Compound; Symmetry; Case; Method; Remark; min. Hf-S distance at max. stress (neighbors defined at zero strain) [Å]; Maximum Hf–S bond length at peak stress (bonds as defined in the unstrained crystal) [Å]
trigonal hafnium sulfide (HfS2); P-3m1; 1T polytype, in shear on (0001) along [1-100], other stresses relaxed; r2SCAN+rVV10; the indices depend on the axes' setting, which may be turned 180° about c from the usual one; 2.54; 2.54